Within r²SCAN, Cs3SbBr6 in Fm-3m, no. 225 (element: Sb) is found to have a span of antimony-121 isomer shifts δ over all sites of 0.00 mm/s and a ¹²¹Sb Mössbauer quadrupole coupling of 0.00 mm/s.